DFT results

Q: What does HSE06 hybrid DFT give for a substitutional S impurity at the Ge site in zinc-blende Ge0.5Si0.5 (ordered host, defect in charge state 0) (remark: rough, as its electronic state depends on the k-points; rough, as a distortion around the defect is nearly unstable; the force constants are rough)?
A: The on-site force constant of S along the softest direction is 3.1 eV/Å², the on-site IFC of S (intermediate axis) is 3.1 eV/Å² and the largest eigenvalue of the on-site force-constant matrix of S is 6.2 eV/Å².